DFT results

[r2SCAN] zirconium(IV) carbide [Fm-3m], added Ir atom, on a C site, having kicked out the C atom: Ir Bader charge = -1.33 e, Ir magnetic moment = 0 Bohr magnetons, V_rel = 23.2 Å^3, minimum Ir-C distance = 2.08 Å, minimum Ir-Zr distance = 2.54 Å
[ωB97M-V without VV10//ωB97X-D3(BJ)] gaseous YH(OiPr)2, name: hydridodiisopropoxoyttrium (remark: not checked against measurements): mean electronic polarisability at zero frequency = 19.3 Å^3
[PBEsol] isolated W adatom on Cu(111) with 0.25 ML of W substituted into the surface layer (remark: the adatom is metastable, as it's lower once it enters or rearranges the surface; the adatom is partly embedded, or the surface buckles under it; the added element's arrangement is assumed): adatom–surface-atom exchange energy = -2.153 eV
[r2SCAN+rVV10] Q³ α-cristobalite SiO₂(101) surface (4.9 SiOH nm⁻²), band of the O-H stretch of OH bonded to B (one mode per cell) at the reacting site before the step B-O-H* + Hf(NMe2)4 → B-O-Hf(NMe2)3* + HNMe2 (earlier: BCl3 binds at O-H and loses Cl as HCl, then H2O replaces the grafted group's Cl with OH, releasing HCl (twice)), 1.6 nm² surface cell (remark: such values missed their lab check in r2SCAN+rVV10): vibrational frequency in the harmonic approximation = 3808 cm-1, 0→1 transition wavenumber (Morse oscillator estimate) = 3624 cm-1, harmonic frequency with H replaced by D = 2772 cm-1
[HSE06] ordered Hf₀.₅Zr₀.₅O₂ [Pc], Y_Hf-W_Hf, polar orthorhombic phase, Hf and Zr in alternate (001) planes, charge -1, spin 1, about C1 symmetry, nucleus: Y with 7 O at 2.16 to 2.35 Å, part of the defect, 3.51 Å from the atom with the most spin (remark: hardly checked against measurements for such a metal; the isotropic part lacks core polarization): ⁸⁹Y principal hyperfine coupling constant (smallest in magnitude) = -1.70 MHz, ⁸⁹Y hyperfine A-tensor eigenvalue of second-largest magnitude = -1.86 MHz, largest-magnitude principal component of A(⁸⁹Y) = -2.31 MHz
[a collision-limit estimate on ωB97M-V//PBE0-D3(BJ)] gas-phase reaction AlH3(thf) → AlH3 + THF, thf: tetrahydrofuran (remark: not checked against measurements): upper-bound log10 k(p→∞) at 200 °C, with k in s⁻¹ = 5.2, upper-bound log10 k(p→∞) at 300 °C, with k in s⁻¹ = 7.2, upper-bound log10 k(p→∞) at 400 °C, with k in s⁻¹ = 8.7
[RPBE//rev-vdW-DF2] dissociation of adsorbed N₂H₄ into adsorbed NH₂NH and H on CH₂CHCH₂-precovered Ir(211) (1.8 CH₂CHCH₂ per nm²), supercell area of 1.09 nm² (remark: not checked against measurements): reaction energy with each species adsorbed separately = -0.69 eV
[r2SCAN] monoclinic HfO2 [P21/c], Al on Hf's site next to Al on Hf's site, in its lowest form at each charge (remark: not checked against measurements): P_min (q = 0), lowest principal value of the elastic dipole tensor Pij (P > 0 for expansion) = -29.0 eV, median of the three elastic dipole tensor eigenvalues for the defect with charge 0 (positive when the crystal tends to expand) = -12.1 eV, elastic dipole tensor, max. principal value (q = 0, > 0 for expansion) = -0.1 eV
[r2SCAN] amorphous In-Ga oxide (In:Ga = 2:1), In atom (bonded to 6 O; 3.85 Å from the defect) at an O vacancy holding one H (charge +1; as H on metal; the missing O was bonded to 2 In and 2 Ga; nearest metals Ga at 2.0 Å, In at 2.0 Å, In at 2.2 Å, Ga at 2.5 Å and Ga at 3.7 Å) (remark: such values missed their lab check, which had only other elements; a learned potential made the glass): ¹¹⁵In NMR quadrupolar coupling parameter C_Q = -154 MHz, asymmetry ηQ of the quadrupole coupling tensor = 0.75
[harmonic transition-state theory on rev-vdW-DF2] reaction SiH2Cl2* → SiH2Cl* + Cl* on Si-terminated PtSi(011) (axes b < a < c) precovered with 6.3 Cl per nm², supercell area of 1.58 nm² (remark: this method missed its lab check on clean surfaces' barriers; the surface itself rearranges; the barrier may be too high, as the path starts above the reactants' lowest state; the layer rearranges into a higher form than its reference, and a lower one may exist): log10 kf(200 °C) in s⁻¹ = -11.2, log10 kf(300 °C) in s⁻¹ = -7.2, log10 kf(400 °C) in s⁻¹ = -4.4
[HSE06] indium gallium zinc oxide [P2/m], V_In-Hf_In, Ga and Zn ordered in rows, charge -1, spin 1/2, on the In site with 6 O at a mean 2.19 Å and the In site with 6 O at a mean 2.19 Å, about C1 symmetry, nucleus: In with 6 O at 2.11 to 2.26 Å, 3.99 Å from the atom with the most spin (remark: the isotropic part lacks core polarization): Fermi contact hyperfine parameter a of ¹¹⁵In = -3.22 MHz, ¹¹⁵In dipolar hyperfine coupling T (A∥ = A_iso + 2T) = 0.24 MHz
[HSE06 on r2SCAN geometries] amorphous In-Ga oxide (In:Ga = 1:5), Ga atom (bonded to 4 O at 1.84 to 1.88 Å) (the lower in coupling of 2 such), defect-free, quenched sample 8 (remark: such values missed their lab check; a learned potential made the glass): ⁷¹Ga quadrupole coupling constant (C_Q) = -16.6 MHz
[HSE06] ordered GeSe₀.₂₅S₀.₇₅ [P-1], Br_Se defect, ordered alloy: Br–Ge nearest-neighbour bond length for charge +1 = 2.65 Å, distance of the Br atom from the lattice site, charge +1 = 0.06 Å, Br–Ge nearest-neighbour bond length for charge -1 = 2.52 Å, distance of the Br atom from the lattice site, charge -1 = 0.09 Å
[DD-RSH-CAM] ordered Ga₀.₈₇₅Al₀.₁₂₅As [F-43m], Au_Al defect, ordered alloy (remark: may be too deep): PL band width W(300 K) for hole capture by the -2 state = 0.19 eV
[HSE06-D3(BJ)//r2SCAN+rVV10] Si(100)-(2×1), with one H on each dimer atom, etch step (*Si)2(*SiH)SiH + F2(g) → (*Si)2SiHF + *SiHF (F2 breaking the Si-Si dimer bond; biaxially strained by +2%), 1.23 nm² cell (remark: not checked against measurements): E(product) − E(separated reactants) = -7.74 eV, E(product) − E(separated reactants) at the best site found = -7.82 eV
[HSE06] Si vacancy near the interface of nitrided SiO2 on Si(110), 8.4 Å into Si from interface 1, 4-fold Si-coordinated site (remark: one site in one model; one charge is only metastable; this method missed its lab check): vertical CTL (+2 → +1) referenced to the Si VBM = 0.07 eV, lattice relaxation energy following the vertical +2 → +1 transition = 0.15 eV, vertical CTL (+1 → +2) referenced to the Si VBM = -0.30 eV, lattice relaxation energy following the vertical +1 → +2 transition = 0.23 eV, mass-weighted atomic displacement on charge capture or emission, ΔQ (+2/+1) = 4.7 amu^½ Å
[rev-vdW-DF2] CH₃C(O)CC(CH₃)O on O-precovered Mo(110) (11.4 O/nm²), supercell area of 1.75 nm² (remark: the layer has a lower arrangement that the search missed): Bader net charge Q_ads = -0.89 e, ΔΦ (after minus before adsorption) = -0.75 eV, ω_max of the adsorbate (harmonic) = 3071 cm-1
[r2SCAN+rVV10] a free-standing (001) film of 2 cation layers cut from α-PbO2-type (Pbcn) SnO2, indexed on a 4.7 × 5.7 × 5.2 Å cell, bare (remark: not checked against measurements; the film left that phase as it relaxed, and what it became depends on the search): surface excess energy per unit area relative to the parent crystal, averaged over both sides = 1.757 J m-2, energy difference ΔE relative to the bulk tetragonal rutile (P42/mnm) phase = 1525.3 meV per cation, magnitude of the vacuum-level step across the film = 0.00 eV
[r2SCAN on HSE06 geometries] monoclinic zirconium(IV) oxide [P2₁/c], Si_Zr-Si_Zr, charge -1, spin 1/2, about C1 symmetry, nucleus: Zr with 7 O at 2.07 to 2.26 Å, 3.37 Å from the atom with the most spin (remark: this charge is never the stable one): local spin population from Voronoi analysis = 0.118 electrons
[r2SCAN] HfC [Fm-3m], dissolved Os, rich limits set by the pure elements or spontaneous vacancies, ignoring other compounds (remark: this method missed its lab check): equilibrium Ea for C-vacancy-assisted diffusion from the ground-state site, Hf-rich = 5.10 eV, equilibrium activation energy for diffusion by the C vacancy mechanism, relative to its most stable site (C-rich limit) = 9.44 eV
[HSE06 ΔSCF on r2SCAN+rVV10 geometries] OH/H-terminated Si₀.₅Ge₀.₅(100) (OH on Si and H on Ge of each dimer, alternating sides along the row), C atom (in C4F6; bonded to F and 2 C, and to Ge of the surface) of reacted hexafluorobutadiene (inserted into a surface Ge-Si bond), coverage 0.82 × 10¹⁴ cm⁻² (remark: not checked against measurements; one random arrangement of the alloy; other products may be lower): C 1s core-level shift (CLS) vs. C bonded to 2 C and F in gas-phase C₄F₆ = -2.54 eV
[rev-vdW-DF2] reaction HI* → H* + I* on Ru(0001) precovered with 2.5 acac per nm², 1.59 nm² cell, acac: acetylacetonate (remark: this method missed its lab check on clean surfaces' barriers; the layer rearranges into a higher form than its reference, and a lower one may exist; a lower path, on which other bonds change too, may exist; the clean surface's value is doubtful; the saddle is mainly another motion than the bond's breaking; it binds differently on the clean surface; the clean surface's cell may differ in width): coverage-induced shift of the transition-state energy from its clean-surface value, both relative to the gas phase = 0.76 eV
[ωB97M-V/C-PCM//B3LYP-D4] reaction of H₃PO₄ with WO₂(OH)–OWO₂OH (model compound for WO₃) that cleaves the W–O linkage in aqueous solution, no extra explicit waters, [etchant] = 1 mol/L, route where the incoming group first coordinates the metal (remark: this method missed its lab check; rough, as its top isn't a saddle; the metal has fewer neighbors than in many solids, so may react far more easily than its film; the metal may hold too few waters; ωB97M-V's barriers on metals are below measured ones; forms with a further bridge, which can be much lower, were left out): effective activation Gibbs energy at 25 °C (maximum rise above the lowest preceding minimum, reactants included) = 63.0 kJ mol⁻¹, log10 of the Eyring rate constant per bond (s⁻¹) at 25 °C and 1 M etchant = 1.8
[transition-state theory on r2SCAN+rVV10] clean platinum (111) surface, reaction Me* + H* → CH4 (ligand's removal by adsorbed hydrogen; following CH4 → Me* + H*), 1.07 nm² supercell (remark: not checked against measurements; its electronic state is in doubt): log10 k (k in s⁻¹) at 100 °C = 1.5, log10 k (k in s⁻¹) at 200 °C = 4.0, log10 k (k in s⁻¹) at 300 °C = 5.6, log10 k (k in s⁻¹) at 400 °C = 6.8